Within EAM (force field), Al<sub>2</sub>Cu<sub>2</sub>Ag<sub>3</sub> (R3m) (remark: without LO-TO splitting) is found to have a highest Γ-point phonon frequency of 266 cm^-1.

Within r2SCAN, substitutional Ga on the W site in Rh<sub>3</sub>W (P6<sub>3</sub>/mmc) (16.7% Ga doping) is found to have a density of electronic states g(E) within roughly 0.4 eV on either side of the Fermi level of 0.680 states/eV per atom.

NiAuSn4 (P4/mmm) was studied in PBEsol, where its density of electronic states g(E) within roughly 0.2 eV on either side of the Fermi level equals 0.434 states/eV per atom.

Within HSE06, a (010) thin film of Pt<sub>3</sub>CoFe<sub>2</sub> (thickness ≈ 11 Å, indexed as {110} in the underlying tetragonal cell, Ru substituted for the outermost Fe) is found to have a density of electronic states g(E) within roughly 0.2 eV on either side of the Fermi level of 0.429 states/eV per atom, a spin polarization P close to the Fermi level of -37.32 % and a maximum spin magnetic moment on a single atom of 3.587 Bohr magnetons.